First-principles data

Q: What does DFT (PBEsol) give for Al$_3$AuCa$_3$Si$_2$ in #189 (remark: doubtful)?
A: The resistivity at 300 K is 76.7 μΩ cm.

Task: estimate the DFT (PBEsol) result for HfSe in #194.
Answer: resistivity at 300 K 24.2 μΩ cm

Q: What does DFT (r2SCAN) give for AlZnCuY in #160?
A: The resistivity at 300 K is 23.2 μΩ cm.

Task: estimate the DFT (PBEsol) result for Cu$_6$AgIr in #123.
Answer: resistivity at 300 K 7.4 μΩ cm

Q: What does DFT (PBEsol) give for Zr$_4$CN$_3$ in #10?
A: The resistivity at 300 K is 20.5 μΩ cm.

Q: What does DFT (r2SCAN) give for WTaN in #157?
A: The resistivity at 300 K is 59.9 μΩ cm.

Q: What does DFT (r2SCAN) give for NbTi$_2$Sb in #40 (remark: doubtful)?
A: The resistivity at 300 K is 138.9 μΩ cm.

Q: What does DFT (PBEsol) give for L12 Ir$_3$Ti in #221?
A: The resistivity at 300 K is 11.5 μΩ cm.

Task: estimate the DFT (PBEsol) result for Rh$_2$SrB$_2$N in #139.
Answer: resistivity at 300 K 14.0 μΩ cm

Task: estimate the DFT (PBEsol) result for Al$_4$Cu$_2$Ru in #139.
Answer: resistivity at 300 K 33.0 μΩ cm

Q: What does DFT (PBEsol) give for Ni$_2$RuW in #139?
A: The resistivity at 300 K is 35.0 μΩ cm.

Q: What does DFT (r2SCAN) give for NbTa$_2$CN$_2$ in #44?
A: The resistivity at 300 K is 27.8 μΩ cm.

Q: What does DFT (PBEsol) give for TaIr2Cu in I4/mmm?
A: The resistivity at 300 K is 11.6 μΩ cm.

Task: estimate the DFT (PBEsol) result for Al$_2$Ga$_3$Y in #164.
Answer: resistivity at 300 K 14.1 μΩ cm

Q: What does DFT (PBEsol) give for Ga$_4$CuAu in #123?
A: The resistivity at 300 K is 10.1 μΩ cm.

Q: What does DFT (r2SCAN) give for Ga$_3$RhY$_3$Si$_2$ in #189?
A: The resistivity at 300 K is 35.9 μΩ cm.